C at the Σ5 (210)[001] symmetric tilt grain boundary in fcc Au, most stable interstitial site, one solute atom per 0.76 nm² | r²SCAN (remark: this method missed its lab check) | segregation energy from an interstitial site in bulk Au (negative if bound): -0.70 eV